MoC (molybdenum monocarbide), film, in (11-20) orientation,, ~7 Å thick, outermost C replaced by P
functional: DFT-LDA
theoretical bandgap energy: 0.0 eV

HfNi2Si2 [I4/mmm]
functional: DFT (PBEsol)
average DOS within approximately ±0.2 eV of the Fermi level: 0.522 states/eV per atom